Computed values

MgCd₂Se₃ (Imm2, orthorhombic)
functional: r²SCAN's bands fitted to HSE06's (with spin-orbit coupling)
E_CBM − E_VBM of the bands used (HSE06+SOC): 2.05 eV

kesterite Ag₂ZnGeS₄, temperature: 900, bands: hse06, carriers: electrons, doping: 19
functional: r²SCAN's bands fitted to HSE06's (with spin-orbit coupling)
E_CBM − E_VBM of the bands used (HSE06+SOC): 2.16 eV

BiSc(BO3)2 (R-3)
functional: r²SCAN's bands fitted to HSE06's (with spin-orbit coupling)
E_CBM − E_VBM of the bands used (HSE06+SOC): 4.28 eV

ZnIn₃AsSe₄ (P1, triclinic)
functional: r²SCAN's bands fitted to HSE06's (with spin-orbit coupling)
E_CBM − E_VBM of the bands used (HSE06+SOC): 1.56 eV

BaSe₂S (P2₁, monoclinic), temperature: 600, bands: hse06, carriers: electrons, doping: 19
functional: r²SCAN's bands fitted to HSE06's (with spin-orbit coupling)
E_CBM − E_VBM of the bands used (HSE06+SOC): 2.04 eV

Ga₂AlN₃ (Cmc2₁, orthorhombic), temperature: 600, bands: hse06, carriers: holes, doping: 19
functional: r²SCAN's bands fitted to HSE06's (with spin-orbit coupling)
E_CBM − E_VBM of the bands used (HSE06+SOC): 4.02 eV

ordered MgSe₀.₂S₀.₈ (I4/mmm, tetragonal)
functional: r²SCAN's bands fitted to HSE06's (with spin-orbit coupling)
E_CBM − E_VBM of the bands used (HSE06+SOC): 3.45 eV

IrTe₆Br₃ (R3̄c, rhombohedral)
functional: r²SCAN's bands fitted to HSE06's (with spin-orbit coupling)
E_CBM − E_VBM of the bands used (HSE06+SOC): 1.33 eV

Ta2Pd3Se8 (Pbam)
functional: r²SCAN's bands fitted to HSE06's (with spin-orbit coupling)
E_CBM − E_VBM of the bands used (HSE06+SOC): 1.13 eV

BaGa2SiSe6 (P1)
functional: r²SCAN's bands fitted to HSE06's (with spin-orbit coupling)
E_CBM − E_VBM of the bands used (HSE06+SOC): 2.96 eV

B (Pnnm, orthorhombic)
functional: r²SCAN's bands fitted to HSE06's (with spin-orbit coupling)
E_CBM − E_VBM of the bands used (HSE06+SOC): 2.21 eV

ordered CdSe₀.₅S₀.₅ (R3m, rhombohedral)
functional: r²SCAN's bands fitted to HSE06's (with spin-orbit coupling)
E_CBM − E_VBM of the bands used (HSE06+SOC): 1.60 eV

MgCdGe₂As₄ (I4̄, tetragonal), temperature: 900, bands: hse06, carriers: electrons, doping: 19
functional: r²SCAN's bands fitted to HSE06's (with spin-orbit coupling)
E_CBM − E_VBM of the bands used (HSE06+SOC): 1.03 eV

Hf2N2S (Immm)
functional: r²SCAN's bands fitted to HSE06's (with spin-orbit coupling)
E_CBM − E_VBM of the bands used (HSE06+SOC): 3.14 eV

AgZnGaTe₃ (C222₁, orthorhombic), temperature: 600, bands: hse06, carriers: holes, doping: 19
functional: r²SCAN's bands fitted to HSE06's (with spin-orbit coupling)
E_CBM − E_VBM of the bands used (HSE06+SOC): 1.20 eV

Al2SbAs (I-42d)
functional: r²SCAN's bands fitted to HSE06's (with spin-orbit coupling)
E_CBM − E_VBM of the bands used (HSE06+SOC): 1.68 eV

Y2TeS2 (Immm)
functional: r²SCAN's bands fitted to HSE06's (with spin-orbit coupling)
E_CBM − E_VBM of the bands used (HSE06+SOC): 2.36 eV

Mg₂PbSiP₄ (I4̄, tetragonal)
functional: r²SCAN's bands fitted to HSE06's (with spin-orbit coupling)
E_CBM − E_VBM of the bands used (HSE06+SOC): 1.53 eV

Sb₂Se₃ (Pnma, orthorhombic)
functional: r²SCAN's bands fitted to HSE06's (with spin-orbit coupling)
E_CBM − E_VBM of the bands used (HSE06+SOC): 1.24 eV

As₂Te₂Se (R3̄m, rhombohedral)
functional: r²SCAN's bands fitted to HSE06's (with spin-orbit coupling)
E_CBM − E_VBM of the bands used (HSE06+SOC): 0.64 eV

Tl2P2S6 (Immm)
functional: r²SCAN's bands fitted to HSE06's (with spin-orbit coupling)
E_CBM − E_VBM of the bands used (HSE06+SOC): 2.62 eV

Ga₄GeSb₂Se (I4̄2m, tetragonal)
functional: r²SCAN's bands fitted to HSE06's (with spin-orbit coupling)
E_CBM − E_VBM of the bands used (HSE06+SOC): 0.57 eV

Ba4PdO6 (R-3c)
functional: r²SCAN's bands fitted to HSE06's (with spin-orbit coupling)
E_CBM − E_VBM of the bands used (HSE06+SOC): 2.89 eV

cubic Sr₂Si (Fm3̄m, cubic), temperature: 900, bands: hse06, carriers: electrons, doping: 19
functional: r²SCAN's bands fitted to HSE06's (with spin-orbit coupling)
E_CBM − E_VBM of the bands used (HSE06+SOC): 0.74 eV

Cu₂CdSiSe₂S₂ (Pmn2₁, orthorhombic), temperature: 600, bands: hse06, carriers: holes, doping: 19
functional: r²SCAN's bands fitted to HSE06's (with spin-orbit coupling)
E_CBM − E_VBM of the bands used (HSE06+SOC): 1.82 eV

Mg3ZnTe4 (P-43m)
functional: r²SCAN's bands fitted to HSE06's (with spin-orbit coupling)
E_CBM − E_VBM of the bands used (HSE06+SOC): 2.47 eV

CdGa₄As₄Se (R3m, rhombohedral)
functional: r²SCAN's bands fitted to HSE06's (with spin-orbit coupling)
E_CBM − E_VBM of the bands used (HSE06+SOC): 1.04 eV

α-Mg₂V₂O₇ (P2₁/c, monoclinic)
functional: r²SCAN's bands fitted to HSE06's (with spin-orbit coupling)
E_CBM − E_VBM of the bands used (HSE06+SOC): 4.90 eV

Ga2SnTe (I-42d)
functional: r²SCAN's bands fitted to HSE06's (with spin-orbit coupling)
E_CBM − E_VBM of the bands used (HSE06+SOC): 0.56 eV

Y₂O₂(O₂) (C2/m, monoclinic)
functional: r²SCAN's bands fitted to HSE06's (with spin-orbit coupling)
E_CBM − E_VBM of the bands used (HSE06+SOC): 5.73 eV

AgCd₂GaTe₄ (I4̄2m, tetragonal), temperature: 900, bands: hse06, carriers: holes, doping: 19
functional: r²SCAN's bands fitted to HSE06's (with spin-orbit coupling)
E_CBM − E_VBM of the bands used (HSE06+SOC): 1.31 eV

AgAlSnSe₄ (I4̄, tetragonal)
functional: r²SCAN's bands fitted to HSE06's (with spin-orbit coupling)
E_CBM − E_VBM of the bands used (HSE06+SOC): 2.01 eV